Simulation summary

* Dy2CCl2 (P-3m1): r²SCAN+rVV10 E_f -1.88 eV atom⁻¹
* stibiotantalite (TaSbO4): r²SCAN+rVV10, an upper bound polar well depth 2.9 meV/atom, polarization switching barrier 2.9 meV/atom
* HfNCl (R-3m): r²SCAN+D4 net spin moment 0.00 μB per atom
* KAsO2 (Ama2): HSE06 net spin moment 0.00 μB per atom
* MgLi9B9 (Cm): r2SCAN E_f -0.19 eV atom⁻¹
* PaAsO (P4/nmm): r2SCAN net spin moment 0.00 μB per atom
* Ga4MgLi (P-6m2): PBEsol, at 300 K with vibrations PBEsol volume at 300 K including vibrational effects 17.98 Å³/atom
* Li3KSe2 (C2/m): HSE06 calculated energy gap 3.52 eV
* Ga2SrHBr5 (P212121): r2SCAN ρ_calc 3.70 g/cm³, energy relative to the most stable decomposition products 33 meV/atom, cohesion energy 3.04 eV atom⁻¹
* MoTaLu2C4 (R-3m): r2SCAN ρ_calc 11.54 g/cm³, energy relative to the most stable decomposition products 44 meV/atom, cohesion energy 7.14 eV atom⁻¹, density of states at the Fermi level 0.35 per eV per atom
* Pb2Pd3K (P6mm): PBEsol cell volume per atom 22.3 Å³/atom
* Ba5Sb2Te5F6 (Pm): rev-vdW-DF2 E_f -2.44 eV atom⁻¹
* Be2KSb2 (I4/mmm): r²SCAN+rVV10 E_f -0.20 eV atom⁻¹
* Ca3H4(CN2) (R-3m): r²SCAN+rVV10 pressure dependence of the mean index of refraction d⟨n⟩/dP 5.59 10⁻³ per GPa, maximum acousto-optic figure of merit M_2 for longitudinal waves 1.64 10⁻¹⁵ s³/kg, highest value of the Brillouin figure n⁷p²/(ρv) 546 10⁻⁹ m² s/kg
* AlScC (Cmcm): anisotropic Eliashberg theory in PBEsol critical temperature within the anisotropic Migdal–Eliashberg formalism 0.0 K
* CdMgLi (P3m1): r2SCAN calculated energy gap 0.00 eV
* ScCa2LiC4 (Immm): r2SCAN calculated energy gap 0.00 eV
* GaSrH5 (P21): r2SCAN cell volume per atom 10.5 Å³/atom
* Zr2SiTe2 (R-3m): r²SCAN+rVV10 cell volume per atom 25.6 Å³/atom
* Be2MgP2 (P-3m1): r2SCAN m_e* 0.33 m₀
* Sn3B2O6 (R-3c): r2SCAN electronic contribution to the dielectric constant from r2SCAN 4.81
* InScSi2Se6 (R3): G0W0 with spin-orbit coupling calculated energy gap 2.46 eV
* TaZr2C3 (P-3m1): PBEsol ρ(300 K) for 8 nm × 8 nm wire 35.8 uOhm cm
* LiNaBr2 (Pmn21): r2SCAN cell volume per atom 28.1 Å³/atom